DFT results

The band of the bend of CH bonded to two C and Hf (mixed with the C-C stretch of CH bonded to two C and Hf; the 3rd highest in wavenumber of 5 such; 2 modes per cell) at the reacting site after the step O-Hf(C5H5)(NMe2)(OH)* + H2O → O-Hf(C5H5)(OH)2* + HNMe2 (earlier: HfCp(NMe2)3 binds at O-H and loses NMe2 as HNMe2, then H2O replaces the grafted group's NMe2 with OH, releasing HNMe2) on α-cristobalite SiO$_2$(101) slab bearing 4.9 single silanols (≡Si-OH) per square nanometer of surface (A$_{cell}$ = 1.6 nm²) was studied in r2SCAN+rVV10 (remark: not checked against measurements; the product may have lower forms), where its per-cell infrared absorption intensity for light polarized normal to the surface equals 6.7 km/mol.